Calculated properties

Task: estimate the harmonic transition-state theory on r2SCAN+rVV10//rev-vdW-DF2 result for the reaction Rh(acac)(CO)2* + O* → Rh(CH3C(O)CHC(CH2)O)(CO)2* + OH* on Rh(100) (acac: acetylacetonate) (remark: the same calculation in rev-vdW-DF2 missed its lab check on barriers).
Answer: log10 of the forward rate coefficient in s⁻¹ per surface site at 200 °C, for unit coverages of the reactants 3.4, log10 of the forward rate coefficient in s⁻¹ per surface site at 300 °C, for unit coverages of the reactants 4.9, log10 of the forward rate coefficient in s⁻¹ per surface site at 400 °C, for unit coverages of the reactants 6.0 and log10(k_rev/s⁻¹) at 300 °C, per site at unit coverages 3.3

Q: What does optB88-vdW on rev-vdW-DF2 geometries give for an ordered monolayer of the sulfonic acid C10H5F17O3S (R-SO3H → RSO3* + H*, R = 1H,1H,2H,2H-perfluorodecyl, H* on a surface anion) on bare rutile TiO2(110) (2.61 molecules per nm², 1 per cell) (remark: not checked against measurements; sensitive to the slab's thickness)?
A: The energy of reaction per attached molecule starting from the unfunctionalised substrate and the gas (negative if downhill) is -3.43 eV.

Q: What does rev-vdW-DF2 give for solid Sn(C7H11N2)2 (C7H11N2 has SMILES CN(C)Cc1ccc[n-]1) (molecular crystal, space group P21/c, 4 formula units per primitive cell) (remark: this method missed its lab check on differences between like compounds; probably too high, as the crystal has no thermal expansion or disorder)?
A: The molar entropy of sublimation at T = 298 K and p = 1 bar is 220 J/(mol K).

Task: estimate the HSE06 on r2SCAN geometries result for an O atom (bonded to 2 In and 1 Ga; 3.26 Å from the defect) at an O vacancy (charge 0; the missing O was bonded to 2 In and 2 Ga; nearest metals Ga at 1.6 Å, Ga at 1.7 Å, In at 2.6 Å, In at 2.8 Å and Ga at 3.4 Å) in amorphous InGaO_x (In/Ga = 2/1) (remark: such values missed their lab check; a learned potential made the glass; includes a lasting rearrangement of the glass).
Answer: oxygen-17 quadrupolar coupling C_Q 6.20 MHz

Q: What does r2SCAN+rVV10 give for zinc blende Zn0.67Mg0.33O with Si on 4.17% of the cation sites and compensating vacancies on 4.17% of the cation sites (stress-free, one quasi-random Zn28Mg16Si2O48 cell)?
A: The average Bader charge of Zn is 1.27 e, the average Bader charge of Mg is 1.73 e, the average Bader charge of Si is 3.30 e and the average Bader charge of O is -1.46 e.

Q: What does DFT-PBEsol give for the band of the antisymmetric deformation of CH3 bonded to N (mixed with the umbrella of CH3 bonded to N; the higher in wavenumber of 2 such; 16 modes per cell) at the reacting site after the step Hf(NMe2)4 → Hf(NMe2)3* + NMe2* on Ru(0001) surface with a (2×2) overlayer of O in hcp hollows at 0.25 ML coverage (1.0 nm² cell) (remark: such values missed their lab check in r2SCAN+rVV10; the product may have lower forms)?
A: The harmonic freq. (intensity-weighted avg.) is 1415 1/cm.

Task: estimate the DFT-HSE06 result for a niobium-on-zinc substitution (Nb_Zn) in MgZn3Se4 (space group P-43m) (an ordered alloy).
Answer: spectral width of the emission at T = 300 K (e⁻ capture, initial q = +2) 0.33 eV

Q: What does LAK on r2SCAN geometries give for a Ga atom (bonded to 4 O; 3.25 Å from the defect) at an O vacancy holding one H (charge +1; as H on metal; the missing O was bonded to 1 Ga and 3 Zn; nearest metals Zn at 1.7 Å, Zn at 2.3 Å, Zn at 2.5 Å, Zn at 2.6 Å and Ga at 3.3 Å) in amorphous Ga-Zn oxide (Ga:Zn = 1:2) (remark: such values missed their lab check; a learned potential made the glass; includes a lasting rearrangement of the glass)?
A: The NQCC C_Q for Ga-71 is -21.9 MHz.